DFT results

C12H12ClCuN4O4S4 in P-1 was studied in r2SCAN+rVV10 shifted to the HSE06 gap, where its principal refractive index at 589 nm (34° from a) equals 1.90, its principal refractive index at 589 nm (33° from b) equals 1.92 and its refractive index at 589 nm normal to the ab plane equals 2.20.
Within r2SCAN+rVV10, RbKPbS<sub>2</sub> in C2/m is found to have a size of the K NMR quadrupolar coupling C<sub>Q</sub> of 1.80 MHz, a position of the highest-frequency peak in the potassium NQR spectrum of 0.908 MHz, an electric field gradient V<sub>zz</sub> at Pb of -30.7 ×10²¹ V/m² and a lead electric field gradient (EFG) asymmetry parameter of 0.17.
chalcopyrite ZnGeAs<sub>2</sub> in I-42d was studied in r2SCAN, where its elastic tensor component C<sub>11</sub> equals 110 GPa, its elastic tensor component C<sub>12</sub> equals 49.1 GPa, its elastic tensor component C<sub>13</sub> equals 50.0 GPa, its elastic tensor component C<sub>33</sub> equals 110 GPa, its elastic tensor component C<sub>44</sub> equals 57.1 GPa and its elastic tensor component C<sub>66</sub> equals 55.9 GPa.
Within r2SCAN+U+rVV10, Cs<sub>3</sub>CoCl<sub>7</sub> in P2<sub>1</sub>/c is found to have a magnetization of 0.035 T.
Cs<sub>3</sub>YTa<sub>2</sub>O<sub>8</sub> in P-3m1 was studied in r2SCAN, where its electron occupation of the 2p subshell per oxygen atom equals 5.0 and its occupied O 2p band centre relative to the VBM equals -1.41 eV.
DyRh3B2 in P6/mmm was studied in r2SCAN, where its unscreened Drude plasma frequency ħω_p equals 4.92 eV, its lowest principal unscreened plasma frequency equals 2.97 eV, its position of the lowest plasmon resonance equals 12.97 eV, its −Re(ε)/Im(ε) at a wavelength of 633 nm equals 0.17, its fraction of incident sunlight absorbed by an opaque specimen equals 40 % and its daylight transmittance of a 10 nm film equals 30 %.
Tl<sub>2</sub>AsOF<sub>5</sub> in I4mm was studied in r2SCAN + SOC, where its spin-splitting energy ΔE (VB) equals 0.00 meV, its SOC-induced conduction-band spin splitting equals 4 meV and its spin-splitting strength α in the conduction band equals 0.12 eV Å.
AuIn7 in Fm-3m was studied in r2SCAN, where its shear modulus equals 4.5 GPa, its tensile modulus equals 13.0 GPa, its Poisson's ratio (μ) equals 0.45, its density equals 8.41 g/cm³, its modulus of hydrostatic compression equals 46.9 GPa and its universal elastic anisotropy index equals 0.02.
Cs<sub>2</sub>MgZnF<sub>6</sub> in R-3m was studied in r2SCAN shifted to the HSE06 gap, where its long-wavelength limit of the optical refractive index n<sub>∞</sub> equals 1.52, its ε<sub>inf</sub> equals 2.31, its refractive index n (λ = 589 nm) equals 1.53, its birefringence Δn at long wavelengths equals 0.002, its birefringence (λ = 589 nm) equals 0.002 and its reciprocal dispersive power equals 95.
FeCoNiZn in F-43m was studied in r2SCAN, where its real relative permittivity (n² − k²) at 633 nm equals 0.16 and its ε″(633 nm) equals 21.
Within r2SCAN, BaPt<sub>2</sub>O<sub>4</sub> in I4<sub>1</sub>/a is found to have an electron occupation of the 5p subshell per barium atom of 5.9, a barium 5p band centre (filled states only, Fermi level at zero) of -11.60 eV, an electron occupation of the 5d subshell per platinum atom of 8.0, a platinum 5d band centre (filled states only, Fermi level at zero) of -3.15 eV, an electron occupation of the 2p subshell per oxygen atom of 5.0 and an oxygen 2p band centre (filled states only, Fermi level at zero) of -4.00 eV.
Hf5NbMn6 in Immm was studied in r2SCAN, where its absolute local spin moment on Nb including SOC equals 1.00 Bohr magnetons and its total spin magnetization with SOC equals 14.85 μB per formula unit.
Rb<sub>2</sub>CeSc<sub>2</sub>Se<sub>6</sub> in C2/m was studied in r2SCAN+rVV10, where its B/G ratio equals 1.79, its compressional wave velocity equals 3.72 km/s, its transverse elastic wave velocity v<sub>t</sub> equals 2.11 km/s, its average speed of sound equals 2.34 km/s, its Debye temperature θ<sub>D</sub> equals 223 K and its minimum lattice thermal conductivity κ<sub>min</sub> equals 0.45 W m⁻¹ K⁻¹.
Within r2SCAN, Ca<sub>2</sub>Ga<sub>3</sub>Sn in Cm is found to have an electron occupation of the 4s subshell per gallium atom of 1.2, a gallium 4s band centre (filled states only, Fermi level at zero) of -6.49 eV, an electron occupation of the 4p subshell per gallium atom of 2.5, a gallium 4p band centre (filled states only, Fermi level at zero) of -3.04 eV, an electron occupation of the 5s subshell per tin atom of 1.4 and a tin 5s band centre (filled states only, Fermi level at zero) of -7.60 eV.
Na3Ag3HgCl8 in R-3m was studied in r2SCAN, where its first-neighbor distance r(Hg–Cl) equals 2.69 Å, its first-neighbor distance r(Ag–Cl) equals 2.77 Å and its first-neighbor distance r(Na–Cl) equals 2.79 Å.
Within r2SCAN, NaH<sub>3</sub>Se<sub>2</sub>O<sub>6</sub> in P2<sub>1</sub>/c is found to have a mean Bader basin volume V<sub>Bader</sub> of Na of 8.5 Å3, a mean Bader basin volume V<sub>Bader</sub> of H of 1.3 Å3, a mean Bader basin volume V<sub>Bader</sub> of Se of 15.3 Å3 and a mean Bader basin volume V<sub>Bader</sub> of O of 16.7 Å3.
Within r2SCAN, Zr<sub>2</sub>ZnGe in P2<sub>1</sub>/m is found to have an electric field gradient V<sub>zz</sub> at Zn of 3.44 ×10²¹ V/m², a zinc electric field gradient (EFG) asymmetry parameter of 0.56, a size of the Zn NMR quadrupolar coupling C<sub>Q</sub> of 10.1 MHz, a position of the highest-frequency peak in the zinc NQR spectrum of 2.88 MHz, an electric field gradient V<sub>zz</sub> at Ge of -1.89 ×10²¹ V/m² and a germanium electric field gradient (EFG) asymmetry parameter of 0.76.
EuZnCl<sub>4</sub> in I4<sub>1</sub>/a was studied in r2SCAN+rVV10, where its spin splitting between the valence band edges equals 3.92 eV and its opposite-spin conduction band edge above the CBM equals 0.15 eV.
Within r2SCAN+rVV10, C21H21ClO3Sn in R3 is found to have an in-plane (ab) hole effective mass of 40 mₑ and a hole effective mass along the c axis of 18 mₑ.
Within r2SCAN, VWMoCr in F-43m is found to have a first-neighbor distance r(V–Mo) of 2.64 Å, a first-neighbor distance r(W–Cr) of 2.64 Å and a first-neighbor distance r(W–Mo) of 2.64 Å.
Sr<sub>2</sub>YPt<sub>4</sub>In<sub>3</sub> in P-4m2 was studied in r2SCAN, where its calculated E<sub>g</sub> equals 0.0 eV.
Pu<sub>2</sub>Br<sub>8</sub>F in C2/m was studied in r2SCAN+rVV10, where its ΔH<sub>f</sub> equals -1.5 eV/atom.
C<sub>4</sub>H<sub>10</sub>N<sub>4</sub>Si in P2<sub>1</sub> was studied in r2SCAN+rVV10 shifted to the HSE06 gap, where its long-wavelength limit of the optical refractive index n<sub>∞</sub> equals 1.59, its ε<sub>inf</sub> equals 2.52, its refractive index n (λ = 589 nm) equals 1.60, its birefringence Δn at long wavelengths equals 0.144, its birefringence (λ = 589 nm) equals 0.153 and its reciprocal dispersive power equals 52.
C8H23AgN2O5 in P-1 was studied in r2SCAN+rVV10, where its m<sub>e</sub>* (DOS) equals 3.4 mₑ, its N<sub>c</sub> at 300 K equals 1.6e+20 cm⁻³, its CB1–CB2 separation equals 0.31 eV, its hole effective mass m<sub>p</sub>* equals 16 mₑ, its DOS effective mass m*<sub>DOS</sub> (holes) equals 11 mₑ and its effective valence band density of states (300 K) equals 8.6e+20 cm⁻³.